Compound & Space group & Case & Theory & Computed lowest direct band-gap energy E$_{dir}$ [eV] \\
\hline
KBiSn$_2$O$_6$ & Amm2, #38 & +2% strain along [010], no Poisson relaxation & DFT-PBE & 1.614 \\
ordered Ge$_{0.5}$Sn$_{0.5}$O$_2$ & P6$_3$mc, #186 & - & DFT (r2SCAN) & 2.888 \\